| compound | functional | log10 of the specific contact resistivity in Ω·cm² |
|---|---|---|
| Se in a void of the film (site 3, with 2 Hf and 5 Si as neighbours) at a contact of amorphous Hf0.50Si0.50 on Si, sample 4 | a tunnelling model on HSE06+SOC | -9.26 |